Calculated properties

[HSE06] Al3P2Sb in I-4m2, tetragonal: calculated maximum gap around the Fermi energy = 1.629 eV, calculated HOMO-LUMO energy gap ΔE_HL = 1.629 eV
[r²SCAN] PdZnIn4 in P4/mmm, (101) surface, 3.7 Å film (remark: doubtful): workfunction = 4.1 eV
[r²SCAN] TaRh3 in P6_3/mmc, hexagonal, (10-10) facet, 9.5 Å film: nearest-neighbor distance averaged over all atoms = 2.646 Å, distance between the top and bottom atomic planes of the slab = 7.851 Å, closest atom–atom distance = 2.590 Å
[r²SCAN] Ti3Sn in Pm-3n, neutral Ti vacancy, 32-atom cell: average DOS within approximately ±0.4 eV of the Fermi level = 1.366 states/eV per atom